Computed values

Li substituting for Mg (site 1 of 2) in Mg2PbMnO6 [R3] (1 in 8) was studied in r²SCAN, where its energy of substitution equals 3.73 eV.

Within PET-OMAD-S (machine-learned potential), In replacing Ga (site 2 of 2) in tetragonal Rh4CuZnGa2 intermetallic [P4/mmm] (sublattice concentration 1/8) is found to have an energy of substitution of 0.97 eV.

Ru substituting for Sn in Cu2HgSnTe4 [I-42m] (1 in 4) was studied in r²SCAN, where its energy of substitution equals 1.31 eV.

Within HSE06, Cu replacing Ni in rhombohedral Ca4Ni intermetallic [R-3m] (sublattice concentration 1/7) is found to have an energy of substitution of 0.09 eV.

Within AM05, In substituting for Ga in Sc2GaAl2N5 [R-3m] (1 in 4) (remark: doubtful: it includes the strain energy of another functional's geometry) is found to have an energy of substitution of 1.50 eV.

Ca replacing Sr (8-fold site) in orthorhombic Sr3PdP4 (strontium palladium phosphide) [Immm] (sublattice concentration 1/12) was studied in LDA (remark: doubtful: it includes the strain energy of another functional's geometry), where its energy of substitution equals 0.15 eV.

Within r²SCAN, Co replacing Ga in trigonal Sr3Ga3Ge2NbO14 [P321] (sublattice concentration 1/6) (remark: doubtful: two programs disagree under PBEsol) is found to have an energy of substitution of 2.61 eV.

La replacing Ca in monoclinic CaRuZn intermetallic [C2/m] (sublattice concentration 1/12) was studied in r²SCAN, where its energy of substitution equals -0.19 eV.

Mn replacing Ir in cubic NaBaIrH6 (sodium barium iridium hydride) [F-43m] (sublattice concentration 1/4) was studied in r²SCAN, where its energy of substitution equals 2.90 eV.

Cd replacing Al in rhombohedral TaIrCoAl intermetallic [R3m] (sublattice concentration 1/8) was studied in MS1 (remark: doubtful: it includes the strain energy of another functional's geometry), where its energy of substitution equals 2.44 eV.

N replacing S (3-fold site) in orthorhombic TlCuHfS3 (thallium copper hafnium sulfide) [Cmcm] (sublattice concentration 1/18) was studied in PBEsol, where its energy of substitution equals 1.84 eV.

Within HSE06, In substituting for Si in LaPdGa2Si [C2] (1 in 5) is found to have an energy of substitution of 0.43 eV.